DFT results

gas-phase reaction CoCp(C2H4)2 + H2 → CoH(C2H4)2 + CpH by transition-state theory on ωB97M-V//PBE0-D3(BJ) (remark: not checked against measurements; spin-contaminated; the products need a change of spin; oxidative addition wasn't searched) -> log10 of the rate per molecule in s⁻¹ under 100 Pa of the co-reactant (200 °C) -19.3, log10 of the rate per molecule in s⁻¹ under 100 Pa of the co-reactant (300 °C) -15.1, log10 of the rate per molecule in s⁻¹ under 100 Pa of the co-reactant (400 °C) -12.1
gas-phase reaction Y(NEt2)3 + NH3 → Y(NH2)(NEt2)2 + HNEt2 by transition-state theory on r²SCAN-D4//PBE0-D3(BJ) (remark: not checked against measurements; the saddle lies below the separated products; the reactants first form a complex; the barrier from the reactants' complex may be much higher; at the collision or kT/h limit) -> log10 of the rate per molecule in s⁻¹ under 100 Pa of the co-reactant (400 °C) 6.9
gas-phase reaction WO2F2 + H2 → WO2HF + HF by transition-state theory on ωB97M-V//PBE0-D3(BJ) (remark: not checked against measurements) -> log10 of the rate per molecule in s⁻¹ under 100 Pa of the co-reactant (200 °C) -11.5, log10 of the rate per molecule in s⁻¹ under 100 Pa of the co-reactant (300 °C) -8.8, log10 of the rate per molecule in s⁻¹ under 100 Pa of the co-reactant (400 °C) -6.9
gas-phase reaction P(OiPr)3 + H2O → P(OH)(OiPr)2 + iPrOH by transition-state theory on PBE0-D3(BJ) (remark: not checked against measurements; the barrier from the reactants' complex may be much higher) -> log10 of the rate per molecule in s⁻¹ under 100 Pa of the co-reactant (200 °C) -15.9, log10 of the rate per molecule in s⁻¹ under 100 Pa of the co-reactant (300 °C) -12.8, log10 of the rate per molecule in s⁻¹ under 100 Pa of the co-reactant (400 °C) -10.6
gas-phase reaction Zr(OMe)4 + NH3 → Zr(NH2)(OMe)3 + MeOH by transition-state theory on r²SCAN-D4//PBE0-D3(BJ) (remark: not checked against measurements; the saddle lies below the separated products; the barrier from the reactants' complex may be much higher) -> log10 of the rate per molecule in s⁻¹ under 100 Pa of the co-reactant (200 °C) -0.5, log10 of the rate per molecule in s⁻¹ under 100 Pa of the co-reactant (300 °C) 0.2, log10 of the rate per molecule in s⁻¹ under 100 Pa of the co-reactant (400 °C) 0.7
gas-phase reaction TiEt4 + NH3 → TiEt3(NH2) + C2H6 by transition-state theory on r²SCAN-D4//PBE0-D3(BJ) (remark: not checked against measurements; the barrier from the reactants' complex may be much higher) -> log10 of the rate per molecule in s⁻¹ under 100 Pa of the co-reactant (200 °C) -3.2, log10 of the rate per molecule in s⁻¹ under 100 Pa of the co-reactant (300 °C) -2.4, log10 of the rate per molecule in s⁻¹ under 100 Pa of the co-reactant (400 °C) -1.8
the gas-phase reaction Ti(NMe2)4 + H2 → TiH(NMe2)3 + HNMe2 by transition-state theory on ωB97M(2)//PBE0-D3(BJ) (remark: not checked against measurements) -> log10 of the rate per molecule in s⁻¹ under 100 Pa of the co-reactant (200 °C) -9.2, log10 of the rate per molecule in s⁻¹ under 100 Pa of the co-reactant (300 °C) -7.0, log10 of the rate per molecule in s⁻¹ under 100 Pa of the co-reactant (400 °C) -5.4
gas-phase reaction Zr(OEt)4 + HF → ZrF(OEt)3 + EtOH by transition-state theory on ωB97M-V//PBE0-D3(BJ) (remark: not checked against measurements; the reactants first form a complex; the barrier from the reactants' complex may be much higher) -> log10 of the rate per molecule in s⁻¹ under 100 Pa of the co-reactant (300 °C) 6.4, log10 of the rate per molecule in s⁻¹ under 100 Pa of the co-reactant (400 °C) 5.9
gas-phase reaction Y(iPr-amd)3 + H2O → Y(OH)(iPr-amd)2 + HiPr-amd, iPr-amd: N,N'-diisopropylacetamidinato by transition-state theory on ωB97M-V//PBE0-D3(BJ) (remark: not checked against measurements; the saddle lies below the separated products; the reactants first form a complex; the barrier from the reactants' complex may be much higher) -> log10 of the rate per molecule in s⁻¹ under 100 Pa of the co-reactant (200 °C) 4.9, log10 of the rate per molecule in s⁻¹ under 100 Pa of the co-reactant (300 °C) 5.6, log10 of the rate per molecule in s⁻¹ under 100 Pa of the co-reactant (400 °C) 5.0
gas-phase reaction GeEt4 + NH3 → GeEt3(NH2) + C2H6 by transition-state theory on ωB97M-V//PBE0-D3(BJ) (remark: not checked against measurements; the barrier from the reactants' complex may be much higher) -> log10 of the rate per molecule in s⁻¹ under 100 Pa of the co-reactant (200 °C) -23.1, log10 of the rate per molecule in s⁻¹ under 100 Pa of the co-reactant (300 °C) -18.5, log10 of the rate per molecule in s⁻¹ under 100 Pa of the co-reactant (400 °C) -15.3
gas-phase reaction SbH3 + H2O → SbH2(OH) + H2 by transition-state theory on ωB97M(2)//PBE0-D3(BJ) (remark: not checked against measurements; the barrier from the reactants' complex may be much higher) -> log10 of the rate per molecule in s⁻¹ under 100 Pa of the co-reactant (200 °C) -16.4, log10 of the rate per molecule in s⁻¹ under 100 Pa of the co-reactant (300 °C) -12.9, log10 of the rate per molecule in s⁻¹ under 100 Pa of the co-reactant (400 °C) -10.4
gas-phase reaction Sn(tBu)(NMe2)3 + NH3 → Sn(tBu)(NH2)(NMe2)2 + HNMe2 by transition-state theory on ωB97M-V//PBE0-D3(BJ) (remark: not checked against measurements; the barrier from the reactants' complex may be much higher) -> log10 of the rate per molecule in s⁻¹ under 100 Pa of the co-reactant (200 °C) -3.4, log10 of the rate per molecule in s⁻¹ under 100 Pa of the co-reactant (300 °C) -2.4, log10 of the rate per molecule in s⁻¹ under 100 Pa of the co-reactant (400 °C) -1.7
the gas-phase reaction SeEt2 + HF → SeEtF + C2H6 by transition-state theory on r²SCAN-D4//PBE0-D3(BJ) (remark: not checked against measurements; the barrier from the reactants' complex may be much higher) -> log10 of the rate per molecule in s⁻¹ under 100 Pa of the co-reactant (200 °C) -25.8, log10 of the rate per molecule in s⁻¹ under 100 Pa of the co-reactant (300 °C) -20.7, log10 of the rate per molecule in s⁻¹ under 100 Pa of the co-reactant (400 °C) -17.1
the gas-phase reaction Sb(NMe2)3 + H2O → Sb(NMe2)2(OH) + HNMe2 by transition-state theory on PBE0-D3(BJ) (remark: not checked against measurements; the barrier from the reactants' complex may be much higher) -> log10 of the rate per molecule in s⁻¹ under 100 Pa of the co-reactant (200 °C) 0.5, log10 of the rate per molecule in s⁻¹ under 100 Pa of the co-reactant (300 °C) 0.8, log10 of the rate per molecule in s⁻¹ under 100 Pa of the co-reactant (400 °C) 1.1
gas-phase reaction Sb(NMe2)3 + HF → SbF(NMe2)2 + HNMe2 by transition-state theory on r²SCAN-D4//PBE0-D3(BJ) (remark: not checked against measurements; the reactants first form a complex; the barrier from the reactants' complex may be much higher) -> log10 of the rate per molecule in s⁻¹ under 100 Pa of the co-reactant (400 °C) 6.7
gas-phase reaction AlEt3 + NH3 → AlEt2(NH2) + C2H6 by transition-state theory on r²SCAN-D4//PBE0-D3(BJ) (remark: not checked against measurements; the barrier from the reactants' complex may be much higher) -> log10 of the rate per molecule in s⁻¹ under 100 Pa of the co-reactant (200 °C) 2.9, log10 of the rate per molecule in s⁻¹ under 100 Pa of the co-reactant (300 °C) 2.8, log10 of the rate per molecule in s⁻¹ under 100 Pa of the co-reactant (400 °C) 2.8
gas-phase reaction Co(acac)2 + H2 → CoH(acac) + Hacac, acac: acetylacetonato by transition-state theory on PBE0-D3(BJ) (remark: not checked against measurements; the saddle lies below the separated products; oxidative addition wasn't searched) -> log10 of the rate per molecule in s⁻¹ under 100 Pa of the co-reactant (200 °C) -7.6, log10 of the rate per molecule in s⁻¹ under 100 Pa of the co-reactant (300 °C) -5.4, log10 of the rate per molecule in s⁻¹ under 100 Pa of the co-reactant (400 °C) -3.9
gas-phase reaction Ti(OMe)4 + H2 → TiH(OMe)3 + MeOH by transition-state theory on ωB97M(2)//PBE0-D3(BJ) (remark: not checked against measurements) -> log10 of the rate per molecule in s⁻¹ under 100 Pa of the co-reactant (200 °C) -11.8, log10 of the rate per molecule in s⁻¹ under 100 Pa of the co-reactant (300 °C) -9.1, log10 of the rate per molecule in s⁻¹ under 100 Pa of the co-reactant (400 °C) -7.1
gas-phase reaction AlEt3 + HF → AlEt2F + C2H6 by transition-state theory on ωB97M-V//PBE0-D3(BJ) (remark: not checked against measurements; the reactants first form a complex; the barrier from the reactants' complex may be much higher) -> log10 of the rate per molecule in s⁻¹ under 100 Pa of the co-reactant (200 °C) 5.9, log10 of the rate per molecule in s⁻¹ under 100 Pa of the co-reactant (300 °C) 5.4, log10 of the rate per molecule in s⁻¹ under 100 Pa of the co-reactant (400 °C) 5.1
the gas-phase reaction Ir(Me-amd)3 + H2O → Ir(OH)(Me-amd)2 + HMe-amd, Me-amd: N,N'-dimethylacetamidinato by transition-state theory on r²SCAN-D4//PBE0-D3(BJ) (remark: not checked against measurements; the saddle lies below the separated products; the barrier from the reactants' complex may be much higher) -> log10 of the rate per molecule in s⁻¹ under 100 Pa of the co-reactant (200 °C) -4.7, log10 of the rate per molecule in s⁻¹ under 100 Pa of the co-reactant (300 °C) -3.7, log10 of the rate per molecule in s⁻¹ under 100 Pa of the co-reactant (400 °C) -2.9
gas-phase reaction MoCp(allyl)(CO)2 + H2 → Mo(allyl)H(CO)2 + CpH by transition-state theory on r²SCAN-D4//PBE0-D3(BJ) (remark: not checked against measurements; the saddle lies below the separated products; oxidative addition wasn't searched) -> log10 of the rate per molecule in s⁻¹ under 100 Pa of the co-reactant (200 °C) -19.5, log10 of the rate per molecule in s⁻¹ under 100 Pa of the co-reactant (300 °C) -15.1, log10 of the rate per molecule in s⁻¹ under 100 Pa of the co-reactant (400 °C) -12.2
gas-phase reaction Al(NMe2)3 + H2S → Al(NMe2)2(SH) + HNMe2 by transition-state theory on ωB97M(2)//PBE0-D3(BJ) (remark: not checked against measurements; the reactants first form a complex; the barrier from the reactants' complex may be much higher) -> log10 of the rate per molecule in s⁻¹ under 100 Pa of the co-reactant (200 °C) 3.1, log10 of the rate per molecule in s⁻¹ under 100 Pa of the co-reactant (300 °C) 3.0, log10 of the rate per molecule in s⁻¹ under 100 Pa of the co-reactant (400 °C) 3.0
gas-phase reaction B(NEtMe)3 + HF → BF(NEtMe)2 + HNEtMe by transition-state theory on r²SCAN-D4//PBE0-D3(BJ) (remark: not checked against measurements; the barrier from the reactants' complex may be much higher) -> log10 of the rate per molecule in s⁻¹ under 100 Pa of the co-reactant (200 °C) -1.4, log10 of the rate per molecule in s⁻¹ under 100 Pa of the co-reactant (300 °C) -0.7, log10 of the rate per molecule in s⁻¹ under 100 Pa of the co-reactant (400 °C) -0.2
the gas-phase reaction MoO2Cl2 + H2O → MoO2Cl(OH) + HCl by transition-state theory on ωB97M(2)//PBE0-D3(BJ) (remark: not checked against measurements; the barrier from the reactants' complex may be much higher) -> log10 of the rate per molecule in s⁻¹ under 100 Pa of the co-reactant (200 °C) -2.9, log10 of the rate per molecule in s⁻¹ under 100 Pa of the co-reactant (300 °C) -1.9, log10 of the rate per molecule in s⁻¹ under 100 Pa of the co-reactant (400 °C) -1.1
gas-phase reaction GeH4 + H2O → GeH3(OH) + H2 by transition-state theory on ωB97M-V//PBE0-D3(BJ) (remark: not checked against measurements; the barrier from the reactants' complex may be much higher) -> log10 of the rate per molecule in s⁻¹ under 100 Pa of the co-reactant (200 °C) -17.8, log10 of the rate per molecule in s⁻¹ under 100 Pa of the co-reactant (300 °C) -13.9, log10 of the rate per molecule in s⁻¹ under 100 Pa of the co-reactant (400 °C) -11.2
gas-phase reaction Ge(NMe2)4 + H2S → Ge(NMe2)3(SH) + HNMe2 by transition-state theory on PBE0-D3(BJ) (remark: not checked against measurements; the barrier from the reactants' complex may be much higher) -> log10 of the rate per molecule in s⁻¹ under 100 Pa of the co-reactant (200 °C) -4.1, log10 of the rate per molecule in s⁻¹ under 100 Pa of the co-reactant (300 °C) -3.0, log10 of the rate per molecule in s⁻¹ under 100 Pa of the co-reactant (400 °C) -2.2
the gas-phase reaction Co(acac)3 + HF → CoF(acac)2 + Hacac, acac: acetylacetonato by transition-state theory on ωB97M(2)//PBE0-D3(BJ) (remark: not checked against measurements; the saddle lies below the separated products; the functionals disagree widely; far from the other functionals; a ground state's spin is unsure; the products need a change of spin; the barrier from the reactants' complex may be much higher) -> log10 of the rate per molecule in s⁻¹ under 100 Pa of the co-reactant (200 °C) -9.2, log10 of the rate per molecule in s⁻¹ under 100 Pa of the co-reactant (300 °C) -6.9, log10 of the rate per molecule in s⁻¹ under 100 Pa of the co-reactant (400 °C) -5.3
gas-phase reaction TiCl4 + HF → TiFCl3 + HCl by transition-state theory on ωB97M-V//PBE0-D3(BJ) (remark: not checked against measurements; the barrier from the reactants' complex may be much higher) -> log10 of the rate per molecule in s⁻¹ under 100 Pa of the co-reactant (200 °C) -0.4, log10 of the rate per molecule in s⁻¹ under 100 Pa of the co-reactant (300 °C) 0.3, log10 of the rate per molecule in s⁻¹ under 100 Pa of the co-reactant (400 °C) 0.8
gas-phase reaction SiH(NMe2)3 + H2O → Si(NMe2)3(OH) + H2 by transition-state theory on ωB97M-V//PBE0-D3(BJ) (remark: not checked against measurements; the barrier from the reactants' complex may be much higher) -> log10 of the rate per molecule in s⁻¹ under 100 Pa of the co-reactant (200 °C) -14.1, log10 of the rate per molecule in s⁻¹ under 100 Pa of the co-reactant (300 °C) -11.3, log10 of the rate per molecule in s⁻¹ under 100 Pa of the co-reactant (400 °C) -9.3
gas-phase reaction Ga(tBu)3 + NH3 → Ga(tBu)2(NH2) + isobutane by transition-state theory on PBE0-D3(BJ) (remark: not checked against measurements; the barrier from the reactants' complex may be much higher) -> log10 of the rate per molecule in s⁻¹ under 100 Pa of the co-reactant (200 °C) -3.9, log10 of the rate per molecule in s⁻¹ under 100 Pa of the co-reactant (300 °C) -2.8, log10 of the rate per molecule in s⁻¹ under 100 Pa of the co-reactant (400 °C) -2.0
gas-phase reaction TiCp(OMe)3 + NH3 → TiCp(NH2)(OMe)2 + MeOH by transition-state theory on PBE0-D3(BJ) (remark: not checked against measurements; the barrier from the reactants' complex may be much higher) -> log10 of the rate per molecule in s⁻¹ under 100 Pa of the co-reactant (200 °C) -5.9, log10 of the rate per molecule in s⁻¹ under 100 Pa of the co-reactant (300 °C) -4.5, log10 of the rate per molecule in s⁻¹ under 100 Pa of the co-reactant (400 °C) -3.5
gas-phase reaction B(OEt)3 + H2S → B(OEt)2(SH) + EtOH by transition-state theory on ωB97M-V//PBE0-D3(BJ) (remark: not checked against measurements; the barrier from the reactants' complex may be much higher) -> log10 of the rate per molecule in s⁻¹ under 100 Pa of the co-reactant (200 °C) -10.6, log10 of the rate per molecule in s⁻¹ under 100 Pa of the co-reactant (300 °C) -8.3, log10 of the rate per molecule in s⁻¹ under 100 Pa of the co-reactant (400 °C) -6.7